Simulation summary

At the DFT (r2SCAN) level, kappa-phase Zr9Mo4Fe shows a bulk modulus of 121 GPa.
According to DFT (r2SCAN), Rb2ZnSnSe4 [I-4] has a bulk modulus of 24 GPa.
According to r2SCAN+U, Cu5FeO8 [F-43m] has a bulk modulus of 190 GPa.
According to r2SCAN+rVV10, Ag2HgSiTe2S2 [C2] has a bulk modulus of 43 GPa.
According to r2SCAN+rVV10, PdHfF6 [R-3] has a bulk modulus of 27 GPa.
At the DFT (r2SCAN) level, Zr2TcIn [Fm-3m] shows a bulk modulus of 142 GPa.
According to DFT (r2SCAN), V2WRe [Fm-3m] has a bulk modulus of 284 GPa.
At the r2SCAN+U level, copper molybdate-III shows a bulk modulus of 110 GPa. Experimentally, it has a bulk modulus of 67 GPa (α, second-order Birch-Murnaghan fit, B' fixed at 4, high-pressure powder XRD).